Computed values

Task: estimate the transition-state theory on RPBE//r²SCAN+rVV10 result for the etch step (*O)3SiCl + HCl(g) → (*O)2SiCl2 + *OH (HCl breaking the Si-O back bond) on α-cristobalite SiO2(101) with 4.9 Cl per nm² (1.63 nm² cell) (remark: r2SCAN+rVV10 missed its lab check on barriers).
Answer: log10 of the reaction rate per free site in s⁻¹ from the gas phase at 1 Torr and 25 °C -32.2, log10 of the reaction rate per free site in s⁻¹ from the gas phase at 1 Torr and 250 °C -17.5 and log10 of the reaction rate per free site in s⁻¹ from the gas phase at 1 Torr and 600 °C -9.6